Calculated properties

Crystal	System	Method	Result
the reactant complex of the gas-phase protolysis Hf(N(CH3)2)4 + N2H4 → Hf(N(CH3)2)3(NH2NH) + HN(CH3)2	singlet	ωB97X-D3(BJ)	relative entropy at 298 K and 1 bar (vs. separated reactants) -175.1 J/(mol K); Hirshfeld charge of the first reactant fragment -0.17 e
the product complex of the gas-phase abstraction Al(C2H5)3 + NH2 → Al(C2H4)(C2H5)2 + NH3	doublet	ωB97X-D3(BJ)	relative entropy at 298 K and 1 bar (vs. separated reactants) -142.4 J/(mol K); aluminum–nitrogen interatomic distance for the additional bond joining the reactants 2.06 angstrom; order of the additional aluminum-nitrogen bond between the two reacting species from Mayer analysis 0.53; Hirshfeld charge of the first reactant fragment -0.14 e; summed atomic spin populations Σρ_spin of the reactant 1 fragment 0.98
the product complex of the gas-phase ligand exchange Cu(dmap)2 + Al(CH3)2Cl → Cu(dmap)Cl + Al(dmap)(CH3)2	doublet; dmap: 1-dimethylamino-2-propoxide	ωB97X-D3(BJ)	relative entropy at 298 K and 1 bar (vs. separated reactants) -213.1 J/(mol K); oxygen–aluminum interatomic distance for the additional bond joining the reactants 1.94 angstrom; order of the additional oxygen-aluminum bond between the two reacting species from Mayer analysis 0.46; Hirshfeld charge of the first reactant fragment 0.55 e; summed atomic spin populations Σρ_spin of the reactant 1 fragment 0.92
BH2Cl···AlH2Cl product complex formed by gas-phase ligand exchange between BHCl2 and AlH3	multiplicity: singlet	ωB97X-D3(BJ)	relative entropy at 298 K and 1 bar (vs. separated reactants) -135.1 J/(mol K); chlorine–aluminum interatomic distance for the additional bond joining the reactants 2.20 angstrom; order of the additional chlorine-aluminum bond between the two reacting species from Mayer analysis 0.78; boron–aluminum interatomic distance for the additional bond joining the reactants 2.41 angstrom; order of the additional boron-aluminum bond between the two reacting species from Mayer analysis 0.21; boron–hydrogen interatomic distance for the additional bond joining the reactants 1.28 angstrom